BEEF-vdW gives RuW3Ni2Ag2Al8 (Fmmm) a density of states within about 0.4 eV of the Fermi level of 0.459 states/eV per atom. PBEsol gives Ti2SiCrC4 (P3m1) a density of states within about 0.4 eV of the Fermi level of 0.332 states/eV per atom, a spin polarisation near the Fermi level of 41.76 % and a largest spin moment on one atom of 1.781 μB. r²SCAN+D3(BJ) predicts that GaBi5 (C2/c) (under an applied pressure of 6 GPa) has a density of states within about 0.4 eV of the Fermi level of 0.484 states/eV per atom. PBEsol predicts that Mn2Fe3Pt3 (R3m) (under an applied pressure of 3 GPa) (remark: doubtful: the run may have ended in a false, metastable or unconverged electronic or spin state) has a density of states within about 0.4 eV of the Fermi level of 1.051 states/eV per atom and a largest spin moment on one atom of 3.202 μB.